Simulation summary

We ran r²SCAN+rVV10 on Ru_2/α-Al2O3(0001) (fluorinated surface, 15.3 bridging F nm⁻²) (most stable structure located, not reacted with the substrate) (remark: this method missed its lab check) and found that its energy gain per atom on clustering of isolated adatoms (positive if clustering is favorable) is 1.40 eV, its E_detach (one atom to an isolated adatom) is 2.80 eV, its energy per atom relative to the bulk metal is 5.10 eV and its per-atom atomization energy of the supported cluster, to free atoms and the bare surface is 1.57 eV. When the gas-phase reaction of WOCl4 with CH3CH(CH3)OH giving WO(CH3CH(CH3)O)Cl3 and HCl is calculated with transition-state theory with Eckart tunneling on r²SCAN-D4//ωB97X-D3(BJ) (remark: the same calculation in ωB97M-V missed its lab check on rates; overstated, as the saddle lies below the reactants), the log₁₀[k_∞(100 °C)/(cm³ molec⁻¹ s⁻¹)] is -12.5, the log₁₀[k_∞(200 °C)/(cm³ molec⁻¹ s⁻¹)] is -13.1, the log₁₀[k_∞(300 °C)/(cm³ molec⁻¹ s⁻¹)] is -13.4 and the log₁₀[k_∞(400 °C)/(cm³ molec⁻¹ s⁻¹)] is -13.6. When H_i defect in amorphous In-Sn-Zn oxide, cation ratio In:Sn:Zn = 4:1:1 is calculated with HSE06 (relaxed in HSE06) (remark: a learned potential made the glass; not checked against measurements; some of its traps are shallow in r2SCAN, and may ionise in a larger cell), the σ[E(OH + 2 adjacent trapped e⁻) − E(hydride)] across sites for q = -1 is 0.54 eV. We ran DFT-HSE06 on an As vacancy close to the interface between Al2O3 and the As-terminated GaAs(001) surface (3.6 Å into the GaAs from interface 1, the upper As-terminated (001) face of GaAs against Al2O3, at a site bonded to 4 Ga) (remark: one site in one model; one charge is only metastable; the defect moves or rebonds away from this site; not converged with the cell's size; this method missed its lab check; includes rebonding) and found that its optical (vertical) defect level for charge -2 → -1, referenced to the valence band edge of GaAs is 0.17 eV, its E_relax after vertical transition (-2 → -1) is 1.09 eV and its total mass-weighted displacement, -1/-2 is 34.3 amu^½ Å. We ran DFT (LDA) on α-In2Se3-structured In2S3 bilayer, back to back with the fourfold sides outermost, AbBcA BaCcB → AbBcA CbAaC sliding (vertical pressure P_z = 4 GPa, site labels in bottom-up order, uppercase anions) (remark: not checked against measurements; a layer's own planes slip at some shifts, so it may keep its form only by symmetry) and found that its lattice constant a (taken from the isolated layer and kept fixed) is 3.824 Å, its change in the electrostatic potential offset (upper vacuum plateau minus lower) is -76.1 mV and its reversible 2D polarisation P_⊥ (half the absolute change in perpendicular dipole moment per unit area) is 0.337 pC/m. We ran DFT-HSE06 on V_O defect in the interface region of a-Y2O3 on a-SiO2 (at a depth of 5.6 Å in amorphous SiO2 from interface 1, 2-fold coordinated by Si, E_F = E_VBM of a-Y2O3, relative to molecular O2) (remark: one site in one model; not checked against measurements) and found that its E^f (q = 0) is 5.11 eV. We ran rev-vdW-DF2 on the reaction Zr(CH2)* → Zr* + CH2* on Al-terminated D023-ZrAl3(110) and found that its transition-state Zr–C bond length for the bond being broken is 3.81 Å, its transition-state imaginary-mode wavenumber with immobile slab atoms, sign dropped is 99 1/cm, its net adsorbate charge at the transition state from Bader analysis is -0.83 e and its ZPE correction to E_a,fwd is -0.01 eV. When Cu on Ga's site at the P core of the 30° Shockley partial in GaP in F-43m (Burgers vector 1/6⟨112⟩, line along ⟨110⟩, glide plane (111), core structure: glide set, with its core atoms paired along the line, one defect per 15.4 Å of line) is calculated with HSE06 on r²SCAN geometries (remark: the same calculation in r2SCAN missed its lab check in Si; includes the potential of a charged line, which depends on the cell), the dislocation binding energy of the defect with charge -2, positive if attractive is 0.76 eV and the dislocation binding energy of the defect with charge -1, positive if attractive is 0.98 eV. When a short-circuited Mo(110)/HfO2(001)/Mo(110) capacitor with a polar Pca2_1 film (8 cation planes thick, bcc Mo strained to fit the film, abrupt single-domain model, polarization counted from cubic fluorite, with 1 O added for each outermost cation at its top interface, polarized away from the top interface) is calculated with PBEsol on r²SCAN+rVV10 geometries (remark: the same calculation in HSE06 missed its lab check), the E_C − E_F at the interface that the polarisation points away from is 1.97 eV, the electron SBH at the interface on the head side of the polarization vector is 2.03 eV, the E_F − E_V at the interface that the polarisation points away from is 2.40 eV and the p-type Schottky barrier with polarisation pointing towards the interface is 2.35 eV. When HCOOH* dissociation into HCO* and OH* on Cl-precovered Mo(321) (7.2 Cl/nm²) (simulation cell of 1.11 nm² in the surface plane) is calculated with rev-vdW-DF2 (remark: this method missed its lab check on clean surfaces' barriers), the reverse barrier height, E_b,rev, from products at infinite separation on the surface is 1.97 eV and the TS energy shift, covered minus clean surface, gas-referenced is 0.92 eV. We ran PBE0-D3(BJ)//ωB97X-D3(BJ) on gaseous Mo(SiCl3)I3 (remark: the singlet is spin-contaminated, so the true gap may be twice this) and found that its relative energy of the singlet (triplet taken as zero) is 32.9 kJ mol⁻¹. When a Zn atom (bonded to 4 O at 1.87 to 2.01 Å) in non-crystalline In–Ga–Zn oxide with [In]:[Ga]:[Zn] = 1:3:2 (quenched structure 8, no defects) is calculated with DFT-r2SCAN (remark: such values missed their lab check; a learned potential made the glass), the QCC C_Q for Zn-67 is -25.0 MHz and the asymmetry parameter η of the electric field gradient tensor is 0.67.